First-principles data

Q: What does HISS give for the monoclinic Sr4BaO5 (0 1 0) surface (space group C2/m, no. 12) (7.3 Å thick layer)?
A: The ionization energy is 4.16 eV.

Q: What does HSE12s give for the tetragonal Cu4Ag3 (1 0 0) surface (space group I4/mmm, no. 139) (7.1 Å thick layer)?
A: The work function is 4.01 eV.

Task: estimate the DD-r2SCANH result for monoclinic SnGe2SiSe8 (space group P2, no. 3).
Answer: theoretical widest gap near the Fermi level 2.911 eV and theoretical gap between filled and empty levels 2.911 eV

Task: estimate the r2SCAN+SOC result for the hexagonal SnCdYb (10-10) surface (space group P-62m, no. 189) (19.4 Å thick layer) (remark: doubtful).
Answer: density of states within about 0.2 eV of the Fermi level 4.748 states/eV per atom

Task: estimate the DFT-HSE06 result for the (010) surface of CaYO4 (space group Cm) (5.6 Å film) (remark: doubtful: it includes the strain energy of another functional's geometry).
Answer: surface energy 0.81 J/m²

Task: estimate the HSEsol result for a neutral Te vacancy (V(Te)) in a sheet of InSiTe3 (supercell of 30 atoms) (remark: doubtful).
Answer: ionization energy 5.60 eV

Task: estimate the PET-OMat-S (machine-learned potential) result for a Sr-for-Ca substitution (Sr(Ca)) in cubic Al4MgCa (space group F-43m, no. 216) (1 of 8 replaced).
Answer: substitution energy 0.35 eV

Q: What does DFT-r2SCAN give for rhombohedral Al2InB2As5 (space group R3m, no. 160)?
A: The theoretical gap between filled and empty levels is 0.000 eV.

Task: estimate the DFT-HSE06 result for a Ge-for-Sb substitution (Ge(Sb)) in tetragonal Ga3Au4Ba2Sb (space group P-4m2, no. 115) (1 of 4 replaced).
Answer: substitution energy 0.32 eV

Task: estimate the DFT-PBEsol result for rhombohedral InTi2S (space group R-3m, no. 166).
Answer: formation energy -0.88 eV per atom

Task: estimate the optB88-vdW result for a neutral Ni-on-Al antisite defect (Ni(Al)) in tetragonal Al4Cu2Ni (space group I4/mmm, no. 139) (supercell of 28 atoms).
Answer: density of states within about 0.4 eV of the Fermi level 0.325 states/eV per atom

Q: What does DFT-PBEsol give for Sn substituting for Sb in InSb (space group P3m1) (1 in 18) (remark: doubtful)?
A: The substitution energy is 0.61 eV.

Task: estimate the optB88-vdW result for Ta substituting for W in CaWO4 (space group I41/amd) (1 in 6) (remark: doubtful: it includes the strain energy of another functional's geometry).
Answer: substitution energy 0.77 eV

Q: What does r2SCAN+D3(BJ) give for a Sn-for-Bi substitution (Sn(Bi)) (7-fold site) in orthorhombic Bi2OSF2 (space group Pmc21, no. 26) (1 of 8 replaced)?
A: The net spin moment of the cell is 1 μB and the largest spin moment on one atom is 0.162 μB.

Task: estimate the DFT-PBEsol result for Mn2FeSn3 (space group Cmmm).
Answer: density of states within about 0.4 eV of the Fermi level 0.533 states/eV per atom, spin polarisation near the Fermi level -34.28 % and largest spin moment on one atom 2.257 μB

Q: What does WC give for the hexagonal CuNiTa (11-20) surface (space group P-6m2, no. 187) (8.3 Å thick layer)?
A: The density of states within about 0.2 eV of the Fermi level is 0.944 states/eV per atom.

Task: estimate the DFT-PBEsol result for Co substituting for Si in Ti5Si3 (space group P63/mcm) (1 in 12) (remark: doubtful).
Answer: substitution energy 2.01 eV

Q: What does DFT-r2SCAN give for the tetragonal Zn5NiTi2 (1 0 0) surface (space group I4/mmm, no. 139) (3.8 Å thick layer)?
A: The surface energy is 1.49 J/m².

Q: What does rev-vdW-DF2 give for a neutral Zr-on-Pd antisite defect (Zr(Pd)) (site 4 of 4) in tetragonal Pd9Zr2Ge (space group P4/mmm, no. 123) (24-atom supercell, elemental reference states) (remark: doubtful: it includes the strain energy of another functional's geometry)?
A: The formation energy is 0.49 eV.

Task: estimate the LAK result for the neutral H interstitial (H(i)) in hexagonal SnAl5Ca2Sr3 (space group P-6m2, no. 187) (supercell of 33 atoms).
Answer: density of states within about 0.4 eV of the Fermi level 0.402 states/eV per atom

Q: What does rVV10 give for rhombohedral HfLi2Cl6 (space group R-3, no. 148)?
A: The hole mass (harmonic mean over directions) is 1.186 m_e, the shear modulus (Hill average) is 10.84 GPa, the Young's modulus (Hill average) is 27.49 GPa, the elastic constant C11 is 49.42 GPa and the elastic constant C12 is 15.72 GPa.

Q: What does DFT-r2SCAN give for an O-for-N substitution (O(N)) (site 8 of 8) in rhombohedral ScYN2 (space group R3m, no. 160) (1 of 24 replaced)?
A: The substitution energy is -3.28 eV.

Q: What does PBEsol+DMFT give for a Sr-for-Ca substitution (Sr(Ca)) in rhombohedral Ni2CaP2O8 (space group R-3, no. 148) (1 of 4 replaced)?
A: The largest lasting moment of a d shell in the paramagnet is 1.875 μB and the largest instantaneous moment of a d shell is 1.908 μB.

Task: estimate the DFT-r2SCAN result for the tetragonal PtIrYSi2 (1 0 0) surface (space group P4/nmm, no. 129) (8.2 Å thick layer).
Answer: surface energy 1.85 J/m²

Task: estimate the DFT-r2SCAN result for the hexagonal Sn3Rh2IrSc3 (10-10) surface (space group P-62m, no. 189) (19.2 Å thick layer).
Answer: mean distance to the nearest neighbour 2.735 Å, distance between the film's outermost nuclei 17.41 Å and shortest distance between two atoms 2.653 Å

Q: What does PET-OMAD-S (machine-learned potential) give for tetragonal Al2Ta3 (space group P4/mbm, no. 127)?
A: The volume is 16.6 Å³ per atom.

Q: What does HSEsol give for the (100) surface of LaRhNiAl2 (space group P4/nmm) (8.5 Å film)?
A: The work function is 3.74 eV.

Task: estimate the DFT-PBEsol result for a Ti-for-vanadium substitution (Ti(V)) (site 2 of 2) in tetragonal V2InYO8 (space group I-4m2, no. 119) (1 of 8 replaced).
Answer: net spin moment of the cell 0.975 μB and largest spin moment on one atom 0.131 μB

Q: What does DFT-PBEsol give for a sheet of CdBr2?
A: The electron affinity is 3.86 eV.

Q: What does rVV10 give for MoW5S3Te9 (space group Cm) (far pair)?
A: The interaction energy of the pair (negative for attraction) is -0.001 eV.

Q: What does rMS-RPBEl give for orthorhombic TiMo5Nb6 (space group Immm, no. 71) (remark: doubtful: it includes the strain energy of another functional's geometry)?
A: The formation energy is -0.10 eV per atom.

Q: What does optB88-vdW give for orthorhombic Al4NiPt2Cu (space group Pmmm, no. 47)?
A: The density of states within about 0.4 eV of the Fermi level is 0.304 states/eV per atom and the energy of mixing from Pt3NiAl4 and Cu3NiAl4 in the P4/mmm structure is -16.77 meV/atom.